[r2SCAN meta-GGA] Ir2CaBa3O9 (P-3m1, #164), neutral vacant oxygen site (Va_O): total magnetic moment change ΔM upon vacancy formation = 0.44 μB
[r2SCAN meta-GGA] In5Pt2Hf4 (P2/m, #10): bulk modulus B = 104 GPa
[r2SCAN meta-GGA] CuGe12Si17P2 (P1, #1), no spin: enthalpy of formation = 0.01 eV per atom
[r2SCAN, against HSE06's band edges] ordered Hg0.25Zn0.75S (Pmn2_1, #31), lithium on the zinc site (Li_Zn): donor level below the CBM = 2.03 eV, deepest defect level measured from the nearest band edge = 0.38 eV, dopant acceptor ionization energy E_A − E_V = 0.38 eV